First-principles data

Calculations on a Ti atom (in C2H7O3Ti; bonded to 3 O, and to 2 O of the surface) of the adsorbed product of the step O-Ti(OMe)3* + H2O → O-Ti(OH)(OMe)2* + MeOH (earlier: Ti(OMe)4 monomer binds at O-H and loses OMe as MeOH) on hydroxylated anatase TiO2(001) at a terminal OH coverage of 4.7 nm⁻² (θ = 0.78 nm⁻²) with r2SCAN ΔSCF on r2SCAN+rVV10 geometries (remark: its lab check passed, but had no case like this; the real surface's full reconstruction is left out; the product may have lower forms; less sure for a transition metal in a compound) yield a XPS chemical shift of Ti 2p3/2 from the substrate component of -0.41 eV, a ΔBE_initial(Ti 2p3/2) vs. substrate peak of -1.00 eV and a core-hole screening contribution to the Ti 2p3/2 BE shift relative to the substrate signal of 0.59 eV.
Calculations on a surface Ti atom (bonded to 5 N, and to In of the adsorbate; 0.1 Å below the adsorbate-free surface's top heavy atom; one of 2 alike) beside the adsorbed product of the step InMe2* → InMe* + Me* (earlier: InMe3 dissociates at its bond to Me) on pristine TiN(100) (θ = 0.86 nm⁻²) with RPBE ΔSCF on r2SCAN+rVV10 geometries (remark: its lab check passed, but had no case like this; the program warned about the relaxation's electronic state; the product may have lower forms) yield a XPS chemical shift of Ti 2p3/2 from the substrate component of -0.05 eV.